DFT results

Q: What does r²SCAN+rVV10 give for the reaction Si-Si + HBr → Si-Br + H-Si of one molecule with one Si-Si bond in amorphous SiOₓ with x = 1.75 (modelled as Si40O70) (at one 2.3 Å bond picked for a low product, with the attacked Si bonded to 3 O and 1 Si, and the leaving Si to 3 O and 1 Si at angles of 110°, 110° and 111° to the bond, in the product) (remark: the glass is a bond-switching model)?
A: The attacked silicon to leaving silicon distance is 3.43 Å, the Si···Br separation of the attacked centre and the guest molecule's Br is 2.16 Å, the separation of the migrating hydrogen from the molecule-derived bromine is 4.44 Å and the distance of the transferred hydrogen atom from the leaving silicon atom is 1.43 Å.